compound & space group & system & method & remark & result \\
\hline
Ba4Si3O10 & I4/mmm & - & r²SCAN & doubtful & direction-averaged hole mass mh (harmonic mean) 1.448 m0 \\
CdGa₂Nb & P4/mmm, tetragonal & - & HSE06 & - & B0 119 GPa \\
Cu₂PbSe₄Zn & I4̄, tetragonal & P = 2 GPa & PBEsol & - & D(E) averaged from about 0.2 eV below to about 0.2 eV above EF 0.283 states/eV per atom \\
Mg₂Rh₃W & P4/mmm, tetragonal & - & MACE-MPA-0 (machine-learned potential) & - & lowest zone-center optical phonon frequency (negative if imaginary) 74.71 cm⁻¹ \\
Ni₂Ta & Fd3̄m, cubic & - & r²SCAN & - & D(E) averaged from about 0.4 eV below to about 0.4 eV above EF 1.202 states/eV per atom; highest Γ-point phonon frequency of the simulation cell 401.8 cm⁻¹ \\
Ti2VRh9 & P-3m1 & - & LDA & doubtful: it includes the strain energy of another functional's geometry & ΔE_mix vs. Pm3̄m TiRh₃ and Pm3̄m VRh₃ -7.481 meV atom⁻¹ \\
Al₆CdW₃Zn₂ & Fmmm, orthorhombic & - & HSE06 & - & D(E) averaged from about 0.4 eV below to about 0.4 eV above EF 0.065 states/eV per atom; highest Γ-point phonon frequency of the simulation cell 397.1 cm⁻¹; ΔE_mix vs. I4/mmm WZnAl₂ and I4/mmm WCdAl₂ 12.12 meV atom⁻¹ \\
Ta₂V & P4/nmm, tetragonal & - & r²SCAN & without LO-TO splitting & highest Γ-point phonon frequency 228 cm⁻¹ \\
CNbW₂ & Cmcm, orthorhombic & - & HSE12s & - & calculated electronic band gap 0.00 eV \\
Ir₅Ni & P4/mmm, tetragonal & - & PBEsol+DMFT & - & calculated electronic band gap 0.00 eV \\
InLuSe₂ & R3m, rhombohedral & under biaxial strain of +0.5% in the (0001) plane & HISS & without LO-TO splitting & highest Γ-point phonon frequency 170 cm⁻¹ \\
InTa₃ & P4/mmm, tetragonal & uniaxial strain ∥ [001]: +1.6% & PBEsol & - & phonon-induced electrical resistivity parallel to the basal plane at 300 K 21.13 μΩ cm; 300 K lattice-scattering resistivity along c 52.10 μΩ cm; electron-phonon coupling strength λ 0.313; electron mean free path (EMFP) at 300 K 6.747 nm \\